{"compound": "Ga8AsN7", "space_group": "Fm-3m", "method": "PBEsol", "remark": "doubtful: the cell and its end members may not have kept one structure", "energy of mixing ΔE_mix (reference states: GaN and GaAs, both in space group Fm3̄m) [meV atom⁻¹]": 270.8}